Task: estimate the DFT (PBEsol) result for Fe2PtPd in #123 (+2.4% biaxial strain in the (001) plane) (remark: without LO-TO splitting).
Answer: highest Γ-point phonon frequency 243 cm⁻¹

Task: estimate the DFT (PBEsol) result for Ga4P3Sb in Amm2 (remark: without LO-TO splitting).
Answer: highest Γ-point phonon frequency 356 cm⁻¹

Task: estimate the DFT-LDA result for PdNiGe in #129 (-0.5% uniaxial strain along [001]).
Answer: theoretical E_gap 0.00 eV

Q: What does N12 give for FrRbK2OI2 in #107?
A: The arithmetic mean of the Voigt and Reuss shear moduli is 3.73 GPa, the Young's modulus (Voigt–Reuss–Hill average) is 9.85 GPa, the C11 is 22.99 GPa, the C12 is 9.54 GPa and the C13 is 3.29 GPa.

Task: estimate the DFT (PBEsol) result for Ba2Sc2O5 in #12.
Answer: mean distance d_avg of the 6 nearest atoms from the Sc site 2.238 angstrom

Q: What does HSE06 hybrid DFT give for TaNi5 in P-62m (-4.5% uniaxial strain along [0001], other dimensions held)?
A: The theoretical E_gap is 0.00 eV.

Q: What does r²SCAN-L give for Ca2TeH2 in #139?
A: The theoretical E_gap is 1.53 eV.

Task: estimate the r²SCAN+SOC result for K2AgSbO4 in #82 (-1% biaxial strain in the (001) plane).
Answer: theoretical lowest direct bandgap 1.224 eV

Q: What does DFT (PBEsol) give for Hf2Zr2Co4ZnCd in #5?
A: The D(E) averaged from about 0.4 eV below to about 0.4 eV above EF is 0.869 states/eV per atom, the arithmetic mean of the Voigt and Reuss shear moduli is 49.29 GPa, the Young's modulus (Voigt–Reuss–Hill average) is 133.8 GPa, the frequency of the highest optical mode at Γ in the computed cell is 257.3 cm⁻¹, the ΔE_mix vs. Imm2 HfZrCo2Zn and Imm2 HfZrCo2Cd is 1.677 meV/atom and the νH is 0.358.

Q: What does PET-OMat-S (machine-learned potential) give for ordered Ge0.9Si0.1 in #160?
A: The formation energy per atom is 0.01 eV per atom.

Q: What does r²SCAN+D3(BJ) give for NaLiGa2Te4 in I-4?
A: The atomic volume is 31.6 Å³/atom.

Q: What does r2SCAN meta-GGA give for GaAl2BN4 in #82 (at 8 GPa)?
A: The ΔV/V0 is -3.091 %.

Task: estimate the TASK result for WFe2Ni in #123 (at 5 GPa).
Answer: theoretical E_gap 0.00 eV

Q: What does HSE06 hybrid DFT give for TiPtSSe3 in #156 (remark: doubtful: it includes the strain energy of another functional's geometry)?
A: The formation energy per atom is -0.86 eV per atom.

Q: What does DFT-LDA give for Cd5OS4 in #119 (remark: doubtful: it includes the strain energy of another functional's geometry)?
A: The formation energy per atom is -0.74 eV per atom.

Task: estimate the r2SCAN meta-GGA result for thortveitite-type Sc2Ge2O7 in #12.
Answer: mean distance d_avg of the 6 nearest atoms from the Sc site 2.128 angstrom